Calculated properties

UO$_{6}$S (P2$_{1}$/c, No. 14)
functional: HSE
computed smallest direct band-gap energy E$_{g}$,dir: 4.21 eV

K$_{2}$BiBO$_{6}$C (R$\bar{3}$m, No. 166)
functional: r2SCAN+rVV10
electron DOS mass: 1.24 m_e
valence-band DOS effective mass: 3.11 m_e
minimum interband spacing to the next-higher band over near-edge electron states: 0.37 eV
effective electron mass m$_{n}$* in the direction of lowest mass: 0.53 m_e
maximum directional electron effective mass: 0.83 m_e
abs(E$_{c}$↑ − E$_{c}$↓): 0.00 eV

WTa$_{2}$Rb$_{2}$TeO$_{12}$ (C2/m, No. 12)
functional: r²SCAN
mean atomic volume: 15.3 A^3/atom

Zr6Ni7Sn6 (C222), temperature: 1200
functional: PET-OMat
max(α$_{a}$, α$_{b}$, α$_{c}$) − min(α$_{a}$, α$_{b}$, α$_{c}$) for 300–1200 K (MD, universal ML potential): 0.1 ppm/°C

CoScGe (Pnma, No. 62)
functional: HSE
formation energy from the elements: -0.70 eV atom⁻¹

MnCu$_{2}$N$_{2}$ (11$\bar{2}$0) (R$\bar{3}$m, No. 166)
functional: r²SCAN
E$_{surf}$: 0.99 J/m^2

Si25C23 (P3m1)
functional: r²SCAN
density: 3.17 g/cc
formation energy with respect to competing phases: 91 meV atom⁻¹
atomization energy per atom: 6.28 eV atom⁻¹

RhLaSi$_{3}$ (I4mm, No. 107)
functional: r²SCAN
mean atomic volume: 18.0 A^3/atom

TiPt$_{2}$S$_{6}$ (P$\bar{3}$m1, No. 164)
functional: r2SCAN+rVV10
formation energy from the elements: -0.80 eV atom⁻¹

Ga$_{3}$TlO$_{6}$ (Pna2$_{1}$, No. 33)
functional: r²SCAN
density: 7.47 g/cc
formation energy with respect to competing phases: 36 meV atom⁻¹
atomization energy per atom: 4.49 eV atom⁻¹

Hf$_{5}$Ga$_{2}$N$_{3}$ (R$\bar{3}$m, No. 166)
functional: r²SCAN
formation energy from the elements: -1.34 eV atom⁻¹

Zr$_{35}$La (P$\bar{6}$m2, No. 187)
functional: GGA-PBEsol
density: 6.78 g/cc
formation energy with respect to competing phases: 18 meV atom⁻¹
total density of states (TDOS) at E$_{F}$: 0.95 per eV per atom

SnWO4 (C2/c)
functional: r²SCAN
formation energy from the elements: -1.95 eV atom⁻¹
observed: SnWO4 (phase not stated): formation enthalpy -1163 kJ/mol, or -2.009 eV/atom (298 K)

Sn$_{7}$In$_{9}$OTe$_{15}$ (R3m, No. 160)
functional: r2SCAN+rVV10
density: 6.54 g/cc
formation energy with respect to competing phases: 97 meV atom⁻¹
atomization energy per atom: 3.11 eV atom⁻¹
total density of states (TDOS) at E$_{F}$: 0.41 per eV per atom

Mo$_{2}$Al$_{3}$Bi$_{3}$Se$_{13}$ (P312, No. 149), non-spin-polarized
functional: HSE06+D3
mean atomic volume: 22.8 A^3/atom

TiP$_{2}$O$_{7}$ (12$\bar{1}$) (P2$_{1}$/c, No. 14)
functional: r2SCAN+rVV10
remark: about 0.4 eV more on a face of like energy
semilocal ionization energy: 10.37 eV
EA (semi-local DFT): 6.89 eV

BeIn$_{7}$V$_{7}$O$_{32}$S (P1, No. 1)
functional: r2SCANh
formation energy from the elements: -2.22 eV atom⁻¹

Pd$_{4}$LaBaRa$_{2}$ (Pmm2, No. 25)
functional: r²SCAN
formation energy from the elements: -0.55 eV atom⁻¹

PaGdO$_{4}$ (I4$_{1}$/amd, No. 141)
functional: r²SCAN
density: 9.52 g/cc
formation energy with respect to competing phases: -171 meV atom⁻¹
atomization energy per atom: 7.59 eV atom⁻¹

BaGeSi5N8 (Cm), B on Si's site
functional: the study of a defect (r2SCAN, against HSE06's band edges)
dopant formation energy at mid-gap: 0.52 eV

B$_{18}$C$_{5}$N$_{17}$ (I$\bar{4}$, No. 82)
functional: r²SCAN
density: 3.46 g/cc
formation energy with respect to competing phases: 155 meV atom⁻¹
atomization energy per atom: 6.79 eV atom⁻¹
total density of states (TDOS) at E$_{F}$: 0.11 per eV per atom

HfTaSe4 (P2/m), (001) surface
functional: r2SCAN+D4
electron work function: 4.95 eV

TaCd$_{2}$Na$_{3}$O$_{6}$ (C2/m, No. 12)
functional: r2SCAN+rVV10
formation energy from the elements: -2.10 eV atom⁻¹

Gd2NH3 (Pn-3m)
functional: HSE
remark: the magnetic order is undecided
magnetic moment: 0.00 μB/atom

Al$_{4}$Co$_{2}$LaCa (P2$_{1}$/m, No. 11)
functional: r²SCAN
density: 4.47 g/cc
atomization energy per atom: 4.10 eV atom⁻¹
total density of states (TDOS) at E$_{F}$: 0.454 per eV per atom

ZnCdCu$_{15}$B$_{15}$S$_{32}$ (P1, No. 1)
functional: B3LYP
formation energy from the elements: -0.43 eV atom⁻¹

NbKO$_{2}$ (P6$_{3}$/mmc, No. 194)
functional: r²SCAN
mean atomic volume: 12.8 A^3/atom

V$_{3}$Ba$_{5}$O$_{12}$Cl (P6$_{3}$/m, No. 176)
functional: r2SCAN+U
magnetic moment: 0.00 μB/atom

Cu$_{3}$Si$_{2}$ (01$\bar{1}$2) (R$\bar{3}$m, No. 166)
functional: r²SCAN
E$_{surf}$: 0.96 J/m^2

AgNiLa$_{4}$ (511) (F$\bar{4}$3m, No. 216), non-spin-polarized
functional: r²SCAN
E$_{surf}$: 0.86 J/m^2

Gd$_{2}$O$_{3}$ (R$\bar{3}$m, No. 166)
functional: HSE06, on the structure from r2SCAN, of the electrons alone, at long wavelengths
index of refraction calculated with HSE06: 2.044
HSE06-calculated refractive-index anisotropy Δn: 0.101
observed: Gd2O3 (C, Ia-3): refractive index 1.977 (at 589 nm)

Pt$_{8}$GeB$_{3}$ (P$\bar{3}$m1, No. 164)
functional: r²SCAN
formation energy from the elements: -0.18 eV atom⁻¹